Computed values

Crystal, Space group, Theory, Formation energy from exact exchange plus RPA correlation (EXX+RPA) [eV atom⁻¹], RPA cohesive energy [eV atom⁻¹]
Nb4GaC2, "P63/mmc, No. 194", the RPA on formation and cohesion (on r2SCAN's orbitals), -0.62, 7.01